{"compound": "kalsilite (AlKSiO4)", "space_group": "P6_3", "method": "r2SCAN+U, at the ground state's structure", "estimated depth of the Eu²⁺ 5d level below the conduction band minimum [eV]": 0.41}
{"compound": "rubidium silicofluoride (Rb2SiF6)", "space_group": "P-3m1", "method": "r2SCAN+U, at the ground state's structure", "estimated depth of the Eu²⁺ 5d level below the conduction band minimum [eV]": 1.42}
{"compound": "AlK3O3", "space_group": "C2/m", "method": "r2SCAN+U, at the ground state's structure", "estimated depth of the Eu²⁺ 5d level below the conduction band minimum [eV]": 0.20}
{"compound": "rubidium fluoroborate (RbBF4)", "space_group": "Pnma", "method": "r2SCAN+U, at the ground state's structure", "estimated depth of the Eu²⁺ 5d level below the conduction band minimum [eV]": 1.44}
{"compound": "matlockite-type strontium bromide fluoride", "method": "r2SCAN+U, at the ground state's structure", "estimated depth of the Eu²⁺ 5d level below the conduction band minimum [eV]": 0.50}
{"compound": "Ba2SrBr6", "space_group": "Immm", "method": "r2SCAN+U, at the ground state's structure", "estimated depth of the Eu²⁺ 5d level below the conduction band minimum [eV]": 1.18}
{"compound": "BaRbH3", "space_group": "R-3", "method": "r2SCAN+U, at the ground state's structure", "estimated depth of the Eu²⁺ 5d level below the conduction band minimum [eV]": 0.72}
{"compound": "Rb6Ba3P4S16", "space_group": "P-42m", "system": "site: Ba1", "method": "r2SCAN+U, at the ground state's structure", "estimated depth of the Eu²⁺ 5d level below the conduction band minimum [eV]": 0.69}
{"compound": "CaBaSiO4", "space_group": "Pnma", "method": "r2SCAN+U, at the ground state's structure", "estimated depth of the Eu²⁺ 5d level below the conduction band minimum [eV]": 0.25}
{"compound": "K5AlO4", "space_group": "I222", "system": "site: K1", "method": "r2SCAN+U ΔSCF estimate", "estimated depth of the Eu²⁺ 5d level below the conduction band minimum [eV]": 0.34}
{"compound": "strontium dibromide (SrBr2)", "space_group": "P-3m1", "method": "r2SCAN+U, at the ground state's structure", "estimated depth of the Eu²⁺ 5d level below the conduction band minimum [eV]": 0.92}